[transition-state theory on r2SCAN+rVV10] hydroxylated monoclinic ZrO2(-111), with 4.5 bridging OH per nm², tricarbonyl(cycloheptatriene)molybdenum adsorbed, 1.33 nm² cell, gas at 10 Pa (remark: not checked against measurements; a lower, reacted state exists; includes a rearrangement of the surface): log10 of the equilibrium fractional coverage by the intact molecule, ignoring reactions (250 °C) = -4.6